{"compound": "Bi_3 on bare CoSi2(111) terminated by a Si-Co-Si trilayer", "system": "lowest-energy structure found, unreacted with the surface", "method": "r2SCAN+rVV10", "remark": "this method missed its lab check; a larger cell may hold a lower, longer shape", "cluster binding energy per atom vs. separated adatoms on the surface (positive = bound) [eV]": -0.24, "energy to remove one atom from the cluster as an isolated adatom [eV]": -0.03, "E_bind per atom, free-atom reference (positive = stable) [eV]": 3.56}
{"compound": "Sb_4 on O-terminated TiN(111), O filling every site of the next N layer", "system": "lowest-energy structure found, unreacted with the surface", "method": "r2SCAN+rVV10", "remark": "this method missed its lab check; an idealized termination", "cluster binding energy per atom vs. separated adatoms on the surface (positive = bound) [eV]": 1.77, "energy to remove one atom from the cluster as an isolated adatom [eV]": 2.34, "E_bind per atom, free-atom reference (positive = stable) [eV]": 2.41, "binding energy relative to separate adsorbed clusters of 2 and 2 atoms (positive if bound) [eV]": 2.90}
{"compound": "cluster of 6 Mo atoms on the bare monoclinic ZrO2(-111) surface", "system": "lowest-energy structure found, unreacted with the surface", "method": "HSE06+D3(BJ)//r2SCAN+rVV10", "remark": "the same calculation in r2SCAN+rVV10 missed its lab check; rests on an intact structure that is metastable against reacting with the surface", "cluster binding energy per atom vs. separated adatoms on the surface (positive = bound) [eV]": 2.25}
{"compound": "Bi4 cluster on Pt(111)", "system": "lowest-energy structure found, unreacted with the surface", "method": "r2SCAN+rVV10", "remark": "this method missed its lab check; the program warned about an electronic state", "cluster binding energy per atom vs. separated adatoms on the surface (positive = bound) [eV]": -0.36, "E_bind per atom, free-atom reference (positive = stable) [eV]": 4.26, "binding energy relative to separate adsorbed clusters of 2 and 2 atoms (positive if bound) [eV]": -0.55}
{"compound": "Mn6 cluster on Ti(0001)", "system": "lowest-energy structure found, unreacted with the surface", "method": "PBEsol", "remark": "the same calculation in r2SCAN+rVV10 missed its lab check; includes a change of the slab's own moment; the program warned about an electronic state; the slab's magnetism may be an artefact; its magnetic state differs between methods", "cluster binding energy per atom vs. separated adatoms on the surface (positive = bound) [eV]": 0.32, "E_bind per atom, free-atom reference (positive = stable) [eV]": 4.01}
{"compound": "Pt_2 cluster on the bare buckled-dimer Ge(100) surface in its p(2×2) cell", "system": "lowest-energy isomer located, incl. any surface reaction", "method": "PBEsol", "remark": "the same calculation in r2SCAN+rVV10 missed its lab check; may include a change of the surface itself; an atom lies within the surface; it reacts with the surface, and a lower structure may well be missing", "cluster binding energy per atom vs. separated adatoms on the surface (positive = bound) [eV]": 0.16, "excess energy per atom relative to the bulk metal [eV]": -0.01}
{"compound": "Nb3 cluster on Cu(100)", "system": "lowest-energy structure found, unreacted with the surface", "method": "r2SCAN+rVV10", "remark": "this method missed its lab check", "cluster binding energy per atom vs. separated adatoms on the surface (positive = bound) [eV]": 1.38, "energy to remove one atom from the cluster as an isolated adatom [eV]": 1.86, "excess energy per atom relative to the bulk metal [eV]": 1.65, "E_bind per atom, free-atom reference (positive = stable) [eV]": 5.11}
{"compound": "Zn_2 cluster on the clean TaC(100) surface", "system": "lowest-energy structure found, unreacted with the surface", "method": "r2SCAN+rVV10", "remark": "this method missed its lab check", "cluster binding energy per atom vs. separated adatoms on the surface (positive = bound) [eV]": 0.33, "energy to remove one atom from the cluster as an isolated adatom [eV]": 0.65, "excess energy per atom relative to the bulk metal [eV]": 0.66, "E_bind per atom, free-atom reference (positive = stable) [eV]": 1.03}
{"compound": "Co_3 cluster on the clean IrO2(110) surface", "system": "lowest-energy structure found, unreacted with the surface", "method": "RPBE", "remark": "the same calculation in r2SCAN+rVV10 missed its lab check; may include a change of the surface itself; rests on an intact structure that is metastable against reacting with the surface; the thin slab distorts", "cluster binding energy per atom vs. separated adatoms on the surface (positive = bound) [eV]": 0.41, "energy to remove one atom from the cluster as an isolated adatom [eV]": 0.82, "excess energy per atom relative to the bulk metal [eV]": 0.83, "E_bind per atom, free-atom reference (positive = stable) [eV]": 3.52}
{"compound": "Mn_6 cluster on the clean ZrN(100) surface", "system": "lowest-energy structure found, unreacted with the surface", "method": "r2SCAN+rVV10", "remark": "this method missed its lab check", "cluster binding energy per atom vs. separated adatoms on the surface (positive = bound) [eV]": 0.64, "energy to remove one atom from the cluster as an isolated adatom [eV]": 0.51, "E_bind per atom, free-atom reference (positive = stable) [eV]": 2.76, "binding energy relative to separate adsorbed clusters of 4 and 2 atoms (positive if bound) [eV]": 0.96, "binding energy relative to separate adsorbed clusters of 3 and 3 atoms (positive if bound) [eV]": 1.65}
{"compound": "cluster of 2 Sn atoms on a single layer of 1T-PtSe2", "system": "lowest-energy structure found, unreacted with the surface", "method": "HSE06+D3(BJ)//r2SCAN+rVV10", "remark": "the same calculation in r2SCAN+rVV10 missed its lab check; the program warned about an electronic state", "cluster binding energy per atom vs. separated adatoms on the surface (positive = bound) [eV]": 0.62, "energy to remove one atom from the cluster as an isolated adatom [eV]": 1.24, "E_bind per atom, free-atom reference (positive = stable) [eV]": 2.29}
{"compound": "a 2-atom Co cluster on bare AlN(10-10)", "system": "lowest form found, unreacted with the surface", "method": "r2SCAN+rVV10", "remark": "this method missed its lab check", "cluster binding energy per atom vs. separated adatoms on the surface (positive = bound) [eV]": 0.51, "energy to remove one atom from the cluster as an isolated adatom [eV]": 1.02, "E_bind per atom, free-atom reference (positive = stable) [eV]": 3.23}
{"compound": "Re2/MoS2 monolayer, freestanding, with 1 in 16 top S atoms vacant", "system": "lowest-energy structure found, unreacted with the surface", "method": "rev-vdW-DF2", "remark": "the same calculation in r2SCAN+rVV10 missed its lab check; each separated part has a vacancy of its own; rests on an intact structure that is metastable against reacting with the surface; the flat form isn't level", "cluster binding energy per atom vs. separated adatoms on the surface (positive = bound) [eV]": 0.22, "energy to remove one atom from the cluster as an isolated adatom [eV]": 0.43}
{"compound": "In_4 cluster on the bare buckled-dimer Si(100) surface in its p(2×2) cell", "system": "lowest-energy structure found, unreacted with the surface", "method": "PBEsol", "remark": "the same calculation in r2SCAN+rVV10 missed its lab check; the flat form isn't level", "cluster binding energy per atom vs. separated adatoms on the surface (positive = bound) [eV]": 0.15, "energy to remove one atom from the cluster as an isolated adatom [eV]": -0.03, "E_bind per atom, free-atom reference (positive = stable) [eV]": 3.03, "binding energy relative to separate adsorbed clusters of 2 and 2 atoms (positive if bound) [eV]": 0.55}
{"compound": "a 5-atom Zn cluster on θ-TaN(0001), with a full layer of NH in the places of the next N", "system": "lowest form found, unreacted with the surface", "method": "PBEsol", "remark": "the same calculation in r2SCAN+rVV10 missed its lab check; a larger cell may hold a lower, longer shape; an idealized termination", "cluster binding energy per atom vs. separated adatoms on the surface (positive = bound) [eV]": 0.45, "energy to remove one atom from the cluster as an isolated adatom [eV]": 0.70, "excess energy per atom relative to the bulk metal [eV]": 1.00, "E_bind per atom, free-atom reference (positive = stable) [eV]": 0.58}
{"compound": "Ti_2/β-Si3N4(10-10), NH2 density 4.5 nm⁻², NH density 4.5 nm⁻²", "system": "lowest-energy structure found, unreacted with the surface", "method": "r2SCAN+rVV10", "remark": "this method missed its lab check; may include a change of the surface itself; rests on an intact structure that is metastable against reacting with the surface; the flat form isn't level", "cluster binding energy per atom vs. separated adatoms on the surface (positive = bound) [eV]": 0.47, "energy to remove one atom from the cluster as an isolated adatom [eV]": 0.93}